Computed values

Q: What does PET-OMAD-S (machine-learned potential) give for Cu2HfP2 [P-3m1]?
A: The average volume per atom is 14.9 Å³ per atom.

Q: What does r2SCAN meta-GGA give for WRu8 [I4/mmm]?
A: The bulk modulus B0 is 331 GPa.

Task: estimate the PET-OMAD-S (machine-learned potential) result for Mo2Ni [I4/mcm] (under biaxial strain of +1.6% in the (001) plane).
Answer: average volume per atom 14.0 Å³ per atom

Q: What does r2SCAN50 give for SiC [P3m1]?
A: The calculated minimum direct band gap is 6.628 eV.
In the lab, SiC (cubic, F-43m) shows a smallest direct gap of 6.0 eV (300 K).

Q: What does PET-OMat-S (machine-learned potential) give for LaFeCN [P4/nmm]?
A: The E_f is -0.61 eV atom⁻¹.

Task: estimate the WC result for CdPt2Al [P4/mmm] (same cell size and shape as MgPt2Al).
Answer: near-Fermi-level density of states (DOS, window half-width ≈ 0.2 eV) 0.374 states/eV per atom and mean Fermi velocity ⟨vF⟩ 6.557 10⁵ m/s

Q: What does evGW0@r2SCAN give for HgZn3S4 [P3m1] (+2% biaxial strain in the (0001) plane, other dimensions held)?
A: The calculated Eg is 1.98 eV.

Q: What does SevenNet-l3i5 (machine-learned potential) give for Ca2AlO4 [I4/mmm]?
A: The average volume per atom is 11.8 Å³ per atom.

Task: estimate the r2SCAN+D3(BJ)-ATM result for CGa4Cl6O [R3m] (P = 1 GPa).
Answer: orientationally averaged effective hole mass (harmonic average) 1.135 m_e

Task: estimate the PET-OMAD-S (machine-learned potential) result for Li2CdSi [F-43m].
Answer: bulk modulus B0 52 GPa

Q: What does DFT (PBEsol) give for VRu8 [I4/mmm]?
A: The lowest zone-center optical phonon frequency (negative if imaginary) is 124.0 cm^-1.

Q: What does r2SCAN+D3(BJ) give for Al6MoO12 [R-3]?
A: The calculated minimum direct band gap is 2.862 eV.